formula, method, remark, result, measured
ZnWO4(010) (wolframite structure) with a Bi(0001) overlayer, r2SCAN+rVV10 with HSE06 band edges, -, Ec − EF at the interface 0.82 eV, -
P4/nmm ZrS(001) on Ia-3 Dy2O3(110), r2SCAN+rVV10 with HSE06 band edges, this method failed a lab check: a barrier's change between two metals on one substrate; 4f levels left out, Ec − EF at the interface 1.38 eV; EF − Ev at the interface 4.12 eV, -
monolayer SnO on Re(10-10), r2SCAN+rVV10 with HSE06 band edges, "this method failed a lab check: a barrier's change between two contacts, against spectra", Ec − EF at the interface 1.676 eV; EF − Ev at the interface 2.312 eV, -
NbN(10-11) (P-6m2) contact on GeS(100) (Pnma), r2SCAN+rVV10 with HSE06 band edges, this method failed a lab check: a barrier's change between two metals on one substrate, Ec − EF at the interface 0.07 eV; EF − Ev at the interface 1.62 eV, -
SiO2(0001) (quartz structure) with a Ni(111) overlayer, r2SCAN+rVV10 with HSE06 band edges, -, Ec − EF at the interface 2.90 eV, "Ni on SiO2 (amorphous): Schottky barrier for electrons = 3.65 eV (film, SiO2 electron affinity taken as 0.9 eV, C-V)"
Y2In contact on GaN(000-1), r2SCAN with HSE06 band edges, this method failed its lab check, Ec − EF at the interface -0.04 eV; EF − Ev at the interface 3.19 eV, -
ZrNi2Si2 on AlN(000-1), r2SCAN with HSE06 band edges, this method failed its lab check, Ec − EF at the interface 2.26 eV; EF − Ev at the interface 3.35 eV, -
YPt2 on Ge(111), r2SCAN with HSE06 band edges, this method failed its lab check, Ec − EF at the interface 0.53 eV; EF − Ev at the interface 0.13 eV, -
Zr3In on 3C-SiC(001), r2SCAN with HSE06 band edges, this method failed its lab check, Ec − EF at the interface 0.17 eV; EF − Ev at the interface 2.05 eV, -
Fm-3m NdSb(100) on P63/m LaBr3(11-20), r2SCAN+rVV10 with HSE06 band edges, this method failed a lab check: a barrier's change between two metals on one substrate; 4f levels left out, Ec − EF at the interface 1.18 eV; EF − Ev at the interface 3.22 eV, -
Ir(111) (Fm-3m) contact on HfO2(101) (P4_2/nmc), r2SCAN+rVV10 with HSE06 band edges, this method failed a lab check: a barrier's change between two metals on one substrate, Ec − EF at the interface 3.08 eV; EF − Ev at the interface 3.23 eV, -
amorphous Ga2O3 on top of 1L-MoTe2, r2SCAN with hybrid band edges, a learned potential made the glass; this method failed its lab check, conduction band step from MoTe2 to Ga2O3 -0.324 eV; valence band step from Ga2O3 to MoTe2 3.636 eV, -
WN(10-10) (P-6m2) contact on Ba3TiS5(001) (I4/mcm), r2SCAN+rVV10 with HSE06 band edges, this method failed a lab check: a barrier's change between two metals on one substrate, Ec − EF at the interface 0.88 eV; EF − Ev at the interface 1.32 eV, -
MgGa2 on Si(001), r2SCAN with HSE06 band edges, this method failed its lab check, Ec − EF at the interface 0.51 eV; EF − Ev at the interface 0.61 eV, -
P4/mmm MnPt(101) on C2/c CaGa4O7(100), r2SCAN+rVV10 with HSE06 band edges, this method failed a lab check: a barrier's change between two metals on one substrate, Ec − EF at the interface 1.54 eV; EF − Ev at the interface 2.94 eV, -
P6/mmm YGa2(10-11) on P21/c As2S3(010), r2SCAN+rVV10 with HSE06 band edges, this method failed a lab check: a barrier's change between two metals on one substrate, Ec − EF at the interface 1.14 eV; EF − Ev at the interface 1.56 eV, -
HfRu on Si(110), r2SCAN with HSE06 band edges, this method failed its lab check, Ec − EF at the interface 0.65 eV; EF − Ev at the interface 0.47 eV, -
amorphous Al2O3 on top of SiGe, r2SCAN with hybrid band edges, a learned potential made the glass; this method failed its lab check, conduction band step from SiGe to Al2O3 2.337 eV; valence band step from Al2O3 to SiGe 4.032 eV, -
P-3m1 Sb2Te(0001) on I4/mmm Ca2ZnN2(001), r2SCAN+rVV10 with HSE06 band edges, this method failed a lab check: a barrier's change between two metals on one substrate, Ec − EF at the interface 1.23 eV; EF − Ev at the interface 0.37 eV, -
Mo2N(001) (I4_1/amd) contact on XeF3(11-1) (P2_1/c), r2SCAN+rVV10 with HSE06 band edges, this method failed a lab check: a barrier's change between two metals on one substrate, Ec − EF at the interface 2.36 eV; EF − Ev at the interface 1.87 eV, -
NbNi3 contact on Si(111), r2SCAN with HSE06 band edges, this method failed its lab check, Ec − EF at the interface 0.59 eV; EF − Ev at the interface 0.53 eV, -
Nb3Au2 contact on H-terminated diamond(100), r2SCAN with HSE06 band edges, this method failed its lab check, Ec − EF at the interface 4.79 eV; EF − Ev at the interface 0.51 eV, -
Hf2Pd contact on SiGe(110), r2SCAN with HSE06 band edges, this method failed its lab check, Ec − EF at the interface 0.48 eV; EF − Ev at the interface 0.56 eV, -
P63/mmc Ru(0001) on R-3 ZnPdF6(01-12), r2SCAN+rVV10 with HSE06 band edges, this method failed a lab check: a barrier's change between two metals on one substrate, Ec − EF at the interface 0.51 eV; EF − Ev at the interface 3.39 eV, -